DFT results

| Crystal | System | Functional | Remark | Result |
|---|---|---|---|---|
| Si-N cleavage reaction in the SiN_x wet etch by aqueous H3PO4 (model cluster Si(NH2)3-N(SiH3)2) | 3 additional explicit H₂O, etchant at 1 mol L⁻¹, associative reaction path | ωB97M-V/SMD//B3LYP-D4 | this method missed its lab check; probably overstates the barrier, as another protonated group would leave first; ωB97M-V's Si-N barriers are far below those from measured etch rates | Gibbs energy barrier at 25 °C (largest rise from the reactants or any minimum reached first) 73.1 kJ/mol; log10 of the Eyring rate per bond in s⁻¹ (25 °C, 1 mol/L of etchant) 0.0 |
| aqueous scission of the silicon–nitrogen bond in Si(NH2)3-N(CH3)2 (a molecular model for SiCN) by HF in the presence of H3O⁺ | 3 additional explicit water molecules, 1 M preassociated etchant, associative pathway | PBE0-D3(BJ)/SMD//B3LYP-D4 | this method missed its lab check; probably overstates the barrier, as another protonated group would leave first; ωB97M-V's Si-N barriers are far below those from measured etch rates | Gibbs energy barrier at 25 °C (largest rise from the reactants or any minimum reached first) 44.3 kJ/mol; log10 of the Eyring rate per bond in s⁻¹ (25 °C, 1 mol/L of preassociated etchant) 5.0 |
| the aqueous cleavage of the Ti-O bond of Ti(OH)3-OTi(OH)3 (a cluster model of TiO2) by water (helped by NH3) | 3 further explicit waters, etchant at 1 mol/L, hydrolysis | ωB97M-V/SMD//B3LYP-D4 | this method missed its lab check; the metal has fewer neighbors than in many solids, so may react far more easily than its film; the metal may hold too few waters; ωB97M-V's barriers on metals are below measured ones; forms with a further bridge, which can be much lower, were left out | Gibbs energy barrier at 25 °C (largest rise from the reactants or any minimum reached first) 39.9 kJ/mol; log10 of the Eyring rate per bond in s⁻¹ (25 °C, 1 mol/L of etchant) 5.8 |
| aqueous oxidation of the Si-H bond of Si(SiH3)(NH2)(OH)-H (a cluster model of silicon with nitrogen) by H2O2 | stepwise oxidation mechanism, 3 additional explicit waters, etchant concentration 1 mol/L | r²SCAN-D4/SMD//B3LYP-D4 | this method missed its lab check; probably overstates the barrier, as another protonated group would leave first | Gibbs energy barrier at 25 °C (largest rise from the reactants or any minimum reached first) 41.6 kJ/mol; log10 of the Eyring rate per bond in s⁻¹ (25 °C, 1 mol/L of etchant) 5.5 |
| aqueous cleavage of the Si-O bond of Si(OH)2-O in the ring Si(OH)2O(SiH2O) (a cluster model of strained SiO2) by HF with H3O⁺ | 3 additional explicit water molecules, 1 M preassociated etchant, associative pathway | LC-ωPBE-D3(BJ)/SMD//B3LYP-D4 | this method missed its lab check | Gibbs energy barrier at 25 °C (largest rise from the reactants or any minimum reached first) 38.6 kJ/mol; log10 of the Eyring rate per bond in s⁻¹ (25 °C, 1 mol/L of preassociated etchant) 6.0 |
| the aqueous cleavage of the Si-O bond of SiF3-OSiH3 (a cluster model of SiO2) by HF2⁻ | 3 further explicit waters, etchant at 1 mol/L, associative path | PBE0-D3(BJ)/SMD//B3LYP-D4 | this method missed its lab check; rough, as its top isn't a saddle | Gibbs energy barrier at 25 °C (largest rise from the reactants or any minimum reached first) 30.4 kJ/mol; log10 of the Eyring rate per bond in s⁻¹ (25 °C, 1 mol/L of etchant) 7.5 |
| the aqueous cleavage of the Ge-Ge bond of GeH(GeH3)(SiH3)-GeH3 (a cluster model of SiGe) by HF | 3 further explicit waters, etchant at 1 mol/L, direct path with no adduct | r²SCAN-D4/SMD//B3LYP-D4 | this method missed its lab check; ωB97M-V's barriers for Ge and SiGe are far above those from measured etch rates | Gibbs energy barrier at 25 °C (largest rise from the reactants or any minimum reached first) 162.1 kJ/mol; log10 of the Eyring rate per bond in s⁻¹ (25 °C, 1 mol/L of etchant) -15.6 |
| etch reaction in which HF in water breaks the Zn-O bond of Zn(OH)(H2O)2-OIn(OH)2(H2O) (a cluster mimicking IGZO, ITO or another oxide of In, Ga, Zn or Sn) | 3 extra explicit H2O, [etchant] = 1 M, incoming ligand coordinates to the metal first | LC-ωPBE-D3(BJ)/SMD//B3LYP-D4 | this method missed its lab check; the metal has fewer neighbors than in many solids, so may react far more easily than its film; the metal may hold too few waters; ωB97M-V's barriers on metals are below measured ones; forms with a further bridge, which can be much lower, were left out | Gibbs energy barrier at 25 °C (largest rise from the reactants or any minimum reached first) 33.3 kJ/mol; log10 of the Eyring rate per bond in s⁻¹ (25 °C, 1 mol/L of etchant) 7.0 |